According to HSE06, CaRhO6Br [P312] has a heat of formation of -0.82 eV atom⁻¹.
According to vdW-DF-C09, W2Nb2CN [P3m1] (remark: doubtful: it includes the strain energy of another functional's geometry) has a heat of formation of -0.49 eV atom⁻¹.
According to HSE06, TaCu$_{2}$Al [P6$_{3}$/mmc] (remark: doubtful: it includes the strain energy of another functional's geometry) has a heat of formation of -0.01 eV atom⁻¹.
According to rev-vdW-DF2, CaSbS$_{3}$ [R$\bar{3}$] has a calculated bandgap of 1.45 eV.